Calculated properties

H at the fcc Ir Σ9 (221)[1-10] symmetric tilt GB, energetically preferred interstitial position, 0.89 nm² of boundary area per solute atom / r²SCAN (remark: this method missed its lab check) / segregation energy relative to an interstitial site in bulk Ir (negative = favorable segregation) -0.88 eV